With PBE, we obtain for Al$_3$Cu$_2$ in P$\bar{3}$m1 ((0001) plane strained biaxially by +2%) a density of electronic states g(E) within roughly 0.2 eV on either side of the Fermi level of 0.279 states/eV per atom.
With LDA (VWN), we obtain for WC-type NbN in P-6m2 (+1% biaxial strain in the (11-20) plane) a density of electronic states g(E) within roughly 0.2 eV on either side of the Fermi level of 0.116 states/eV per atom.